First-principles data

r2SCAN predicts that interstitial H near the interface of SiO2 on relaxed Si0.25Ge0.75(001) (8.7 Å into the Si0.25Ge0.75 from interface 1, bonded to 1 Ge + 1 Si at charge +1, bonded to 1 Si at charge -1) (remark: one site in one model; shallow levels aren't counted; its depth differs with its charge) has an energetically favoured charge state with E_F at the top of the Si₀.₂₅Ge₀.₇₅ valence band of 1 e and a stable charge q at the Si₀.₂₅Ge₀.₇₅ conduction-band edge Fermi level position of -1 e.